formula & symmetry & system & method & remark & result \\
\hline
wurtzite AlN with Mg on 16.7% of the cation sites and Sn on 16.7% of the cation sites & - & stress-free, one quasi-random Al32Mg8Sn8N48 cell & DFT-LDA & - & basal-plane static dielectric constant at fixed strain 9.09; static dielectric constant along c at fixed strain 10.71 \\
rhombohedral lanthanum aluminium oxide & R$\bar{3}$c & substitutional N impurity at the O site (NO), ground-state structure at each charge state q & hybrid DFT (HSE06) & rough, as the host's stress is far from linear; the supercell may bias an open shell's anisotropy; not checked against measurements & algebraically smallest eigenvalue of P$_{ij}$, the elastic dipole tensor, in the 0 charge state (positive if the crystal expands) -0.3 eV; intermediate principal elastic dipole component, charge 0 (sign convention: positive = expansive) 3.8 eV; highest principal component of the elastic dipole tensor, P$_{max}$ (charge state 0, positive for expansion of the host) 5.8 eV \\
Cr(CO)$_6$/α-quartz SiO$_2$(0001), geminal silanol density 9.7 nm⁻² & - & molecularly adsorbed at 0.70 per nm² & r²SCAN+rVV10 & - & sum of the net atomic Bader charges over the adsorbate -0.01 e; shift in the local vacuum level above the surface upon adsorption -0.05 eV \\
AsGa$_2$Rh$_5$ & Pbam & geometry optimized at the r²SCAN level, axis convention c < a < b & PBEsol + Boltzmann transport with a constant relaxation time & the same calculation in r2SCAN missed its lab check on Hall coefficients for a constant mean free path & ordinary R$_H$ (B ∥ a, B → 0, 295 K) 1.49 ×10⁻¹⁰ m³/C; ordinary R$_H$ (B ∥ b, B → 0, 295 K) 2.42 ×10⁻¹⁰ m³/C; weak-field ordinary Hall constant at 295 K for a c-axis field (positive if hole-like) 1.41 ×10⁻¹⁰ m³/C; directionally averaged low-field Hall coefficient R$_0$ at T = 295 K 1.77 ×10⁻¹⁰ m³/C \\
Zr-substituted perovskite SrTiO$_3$ (3 Zr on Ti sites per 8 formula units) & - & stress-free P1 structure, one SQS configuration, axes of the pseudocubic cell with a ≤ b ≤ c & DFT (PBEsol) & the same calculation in r2SCAN+rVV10 missed its lab check; the cell is polar, so this may be a frozen ferroelectric's response; omits the quantum motion that keeps real SrTiO3 non-polar & frequency of the soft mode polarized along a 85 cm^-1; frequency of the soft mode polarized along b 192 cm^-1; soft-mode frequency (E ∥ c) 69 cm^-1; soft-mode fraction of the ionic dielectric constant along a 0.12; soft-mode share of the b-axis lattice permittivity 0.14; c-axis soft-mode contribution normalized to the c-axis ionic dielectric constant 0.10 \\
freestanding (110)-oriented Hf$_{0.5}$Zr$_{0.5}$O$_2$ thin film 8 cation layers thick, cut from the ferroelectric orthorhombic Pca2_1 phase & - & polar c axis, layer-by-layer Hf/Zr ordering, 3 adsorbed HF per face per 37 Å² surface unit cell & PBEsol on r²SCAN+rVV10 geometries & not checked against measurements; sensitive to the arrangement of H & absolute value of the vacuum-level discontinuity across the film 0.01 eV \\
Ni in place of one Mo atom 2.3 Å below the Mo/Si-terminated tetragonal MoSi2(110) surface & - & - & r²SCAN+rVV10 on rescaled rev-vdW-DF2 geometries & the same calculation in rev-vdW-DF2 missed its lab check on pure metals & substitution energy relative to bulk Mo and ferromagnetic bulk Ni 2.25 eV; energy of segregation from the corresponding site 4.6 Å deep to this site (negative if favorable) -0.19 eV \\
interstitial H in the near-interface region of the Al$_2$O$_3$/Al$_{0.25}$Ga$_{0.75}$N(0001) system & - & a-Al$_2$O$_3$ on Ga-face Al$_{0.25}$Ga$_{0.75}$N(0001), interface 1, 5.0 Å into the a-Al$_2$O$_3$, 1 O neighbours for q = +1, 2 Al for q = -1 & DFT (r2SCAN) & one site in one model; a metastable level in HSE06; the H stays a proton, with its electrons on the stack's own atoms; its depth differs with its charge; the same calculation in HSE06 missed its lab check & E(0/-1) − E$_V$, with E$_V$ of Al$_{0.25}$Ga$_{0.75}$N 0.93 eV \\
InGaZnO$_4$ (amorphous, low density, 5.53 g/cm³) & - & O atom (bonded to 1 In, 1 Ga and 1 Zn; 2.89 Å from the defect) at interstitial H (charge -1; as a hydroxyl; nearest metals Ga at 2.4 Å, Ga at 2.5 Å, Zn at 2.5 Å, Zn at 2.7 Å and In at 2.9 Å) & DFT (r2SCAN) & not checked against measurements; a learned potential made the glass; metals trap two of the electrons, and in HSE06 such forms are almost never as stable as charge +1; includes a lasting rearrangement of the glass; without the cell's charged background, about 0.2 eV higher per unit of positive charge; with the core hole its sign may differ & initial-state O 1s binding energy relative to the average for oxygen in the defect-free film -0.72 eV; initial-state contribution to the O 1s binding energy shift, referenced to the same atom with no defect present 0.08 eV \\
cubic boron monoarsenide & - & Zn replacing B, charge -1 & DFT (r2SCAN) & such values missed their lab check & initial-state As 3d core-level shift (CLS) in binding energy vs. pristine bulk, mean over 4 atoms 2.3 Å from the defect centre -1.10 eV \\
gas-phase dissociation RuMeCl2 → RuCl2 + CH3 & - & - & B2GP-PLYP-D3(BJ)//ωB97X-D3(BJ) & not checked against measurements & BDE at 0 K 1.89 eV \\
diamond cubic Si & Fd-3m & As on Si's site next to a vacancy of Si, charge 0, spin 1/2, about Cs symmetry, nucleus: Si with 4 Si at 2.34 to 2.38 Å, 5.91 Å from the atom with the most spin, mean of 2 alike & PBEsol on HSE06 geometries & the isotropic part lacks core polarization & A$_{iso}$(²⁹Si) -14.8 MHz; anisotropic HF interaction constant b for ²⁹Si (defined by A∥ = a + 2b) -3.38 MHz \\
O at the Σ = 9 (221)[1$\bar{1}$0] symmetric tilt grain boundary in fcc Rh & - & interstitial solute, N/A = 2.31 nm⁻² & PBEsol + Landauer transport & the same calculation in r2SCAN missed its lab check on pure metals' clean boundaries; may not be converged & solute contribution to the specific grain boundary resistance 0.046 fΩ m²; AR 0.453 fΩ m²; mean electron reflectivity 50.4 %; Landauer conductance divided by cross-sectional area 1.113 ×10¹⁵ S/m² \\
a-Si$_2$N$_2$O with NH$_2$, OH and NH surface densities of 1.7, 3.4 and 3.4 nm⁻² & - & reaction O-H* + HfCl4 → O-HfCl3* + HCl at a full inhibitor layer of (dimethylamino)trimethylsilane (bound by SiMe3(NMe2) + H* → SiC3H9* + C2H7N; 2.5 per nm²), 1.18 nm² supercell & rev-vdW-DF2//r²SCAN+rVV10 & not checked against measurements; from a constrained structure, not a true saddle; its edge-sharing tetrahedra may be unusually reactive; one patch of a glass that a learned potential made; the slab has a lower form & E$_{TS}$ relative to the separated reactants 1.87 eV; transition-state energy relative to the adsorbed state 2.14 eV; change in transition-state energy due to the inhibitor (inhibited − uninhibited, most favorable site on each) 2.61 eV \\
BC$_2$Sc$_2$ & I4/mmm & cell and coordinates from the r²SCAN meta-GGA & LAK + Boltzmann transport with a constant mean free path & the same calculation in r2SCAN missed its lab check; a component's sign depends on the scattering that is assumed & ordinary R$_H$ (B ∥ a, B → 0, 295 K) 0.340 ×10⁻¹⁰ m³/C; weak-field ordinary Hall constant at 295 K for a c-axis field (positive if hole-like) -1.40 ×10⁻¹⁰ m³/C; directionally averaged low-field Hall coefficient R$_0$ at T = 295 K -0.241 ×10⁻¹⁰ m³/C \\
CH3CH2CH2 adsorbed on Si-terminated TaSi2(10-12) & - & - & rev-vdW-DF2 & this method missed its lab check & formation energy (reference species: CH$_4$(g), H$_2$(g)) 1.17 eV \\
reaction Ta(N(CH3)2)4(NH)* → Ta(N(CH3)2)4* + NH* on N-terminated ε-TaN(10-11) & - & - & rev-vdW-DF2 & this method puts whole depositions too far uphill & reaction energy relative to isolated adsorbed species, without coadsorbate interactions -0.43 eV \\
AlH$_2$Br on Al-terminated γ-TiAl(110) & - & - & rev-vdW-DF2 & a bond is so stretched that an adsorbate may be little more than its pieces & change in zero-point vibrational energy (ZPVE) upon adsorption 0.07 eV; Bader net charge Q$_{ads}$ -1.37 e; work function change upon adsorption at one adsorbate per 1.37 nm² 0.35 eV; upper end of the adsorbate's harmonic vibrational spectrum 1345 cm^-1 \\
adsorbed O$_2$ on the Si$_{0.5}$Ge$_{0.5}$(100)-2×1 surface with singly Cl-terminated dimers (one Cl per dimer atom) & - & molecularly adsorbed at 0.82 per nm² & r²SCAN+rVV10 & not checked against measurements; one random arrangement of the alloy; at best metastable, as a reacted form is lower in r2SCAN+rVV10; a bond of the surface opens & adsorption energy, defined as E(adsorbate/surface) − E(surface) − E(free adsorbate) -0.77 eV \\
gas-phase dissociative ionization e⁻ + MoMeCl4 → MoCl4⁺ + CH3 + 2 e⁻ & - & - & r²SCAN-D4//ωB97X-D3(BJ) & not checked against measurements & thermodynamic threshold (T = 0 K) 9.57 eV \\
4H-carborundum & - & substitutional Co impurity at the Si site (CoSi), at the h site of Si, total magnetic moment 4 μ_B for q = -1 and 3 μ_B for q = -2 & hybrid DFT (HSE06) & the spin is unsure; such values missed their lab check & structural relaxation energy of the q = -1 state from the atomic positions of the q = -2 state 0.26 eV; S$_{HR}$ in charge state -1, from the geometry of charge state -2 2.9; effective vibrational quantum ħΩ at charge -1 along the generalized coordinate Q between charge states -1 and -2 79 meV; structural relaxation energy of the q = -2 state from the atomic positions of the q = -1 state 0.26 eV; S$_{HR}$ in charge state -2, from the geometry of charge state -1 2.9; effective vibrational quantum ħΩ at charge -2 along the generalized coordinate Q between charge states -1 and -2 79 meV \\
hydrogenated amorphous silicon carbonitride (SiCN:H) with 39% H (modelled as Si36N22C28H54) & - & reaction Si-CH3 + HCl → Si-Cl + CH4 of one molecule with one Si-CH3 bond, at one 1.86 Å bond picked as typical, with the attacked Si bonded to 2 N and 2 C, and the leaving C to 3 H and 1 Si at angles of 110°, 110° and 113° to the bond, in the product & r²SCAN+rVV10 & the glass is a bond-switching model & net charge on the attacked Si by Bader partitioning 2.98 e; partial charge (Bader) on the molecule's Cl -0.79 e \\
ZrN & Fm-3m & Na migration by the interstitial mechanism & DFT (r2SCAN) & not checked against measurements & migration barrier in all three dimensions 1.30 eV; solution energy at the highest saddle point, relative to bulk Na 9.91 eV \\
gas-phase ion-pair dissociation e⁻ + TiFCl$_3$ → TiCl$_3$⁺ + F⁻ + e⁻ & - & - & PBE0-D3(BJ)//ωB97X-D3(BJ) & not checked against measurements & thermodynamic threshold (T = 0 K) 11.08 eV \\
gas-phase dissociation SiF2(NMe2)⁺ → SiF2⁺ + NMe2 & - & - & ωB97M-V//ωB97X-D3(BJ) & not checked against measurements & ΔE of dissociation at 0 K 5.64 eV \\
methyl-terminated OSG (SiCOH) with Me/Si ≈ 0.33 (Si$_{30}$C$_{10}$O$_{55}$H$_{30}$ cell) & - & reaction Si-O + H2O → Si-OH + H-O of one molecule with one Si-O bond, at one 1.63 Å bond selected for a low product energy, attacked Si coordinated by 3 O and 1 C, leaving O by 2 Si, Si–O–Si angle 151° & transition-state theory on r²SCAN+rVV10 & not checked against measurements; the glass is a bond-switching model; no tunnelling or back reaction & decadic logarithm of the kinetic prefactor in s⁻¹ with the zero-point vibrational term at 25 °C 14.6; log10 of the reaction rate constant k in s⁻¹ at 400 °C, starting from the molecular precursor state beside the bond 6.0; lg r at 400 °C (reaction frequency r per bond in s⁻¹, gas uptake equilibrated at 1 bar) -2.4; decadic logarithm of the kinetic prefactor in s⁻¹ with the zero-point vibrational term at 400 °C 13.5; log10 of the reaction rate constant k in s⁻¹ at 900 °C, starting from the molecular precursor state beside the bond 8.8; lg r at 900 °C (reaction frequency r per bond in s⁻¹, gas uptake equilibrated at 1 bar) 0.8 \\
bare bixbyite Y2O3(111) & - & reaction Y* + HCOOH(g) → Y(HCOO)* + H* (on O) at a top Y atom (originally bonded to 5 O), 1.94 nm² cell & ωB97M-V//r²SCAN+rVV10 & not checked against measurements; a state may be metastable & ligand uptake energy (negative = exothermic) -2.86 eV \\
gas-phase reaction Sb(NMe2)3 + NH3 → Sb(NH2)(NMe2)2 + HNMe2 & - & - & r²SCAN-D4//PBE0-D3(BJ) & not checked against measurements; the barrier from the reactants' complex may be much higher & enthalpy of activation at 298 K (one step, relative to separated reactants) 57.5 kJ mol⁻¹ \\
the reaction CH3CHCH* → CH2CHCH* + H* on Al-terminated RuAl(100) & - & - & r²SCAN+rVV10//rev-vdW-DF2 & not checked against measurements & reaction energy relative to isolated adsorbed species, without coadsorbate interactions 0.31 eV \\
free-standing (110) slab of tetragonal (P42/nmc) ZrO$_2$ with 12 cation layers & - & indices based on a 3.6 × 3.6 × 5.2 Å unit cell, bare surfaces & LDA on r²SCAN+rVV10 geometries & not checked against measurements & total energy of the corresponding bulk phase relative to the bulk m-phase (P21/c) 54.7 meV per cation \\
gaseous V(O)H3 & - & name: trihydridooxovanadium & r²SCAN-D4//ωB97X-D3(BJ) & not checked against measurements; lacks the spin-orbit correction & adiabatic ionization energy (rearranged cation) 7.82 eV \\
reaction Mo((CH3)3CN)(N(CH3)2)* → Mo(N(CH3)2)* + (CH3)3CN* on Mo/N-terminated β-Mo2N(001) & - & - & r²SCAN+rVV10//rev-vdW-DF2 & this method puts whole depositions too far uphill; the program warned about an electronic state & reaction energy relative to isolated adsorbed species, without coadsorbate interactions 1.13 eV \\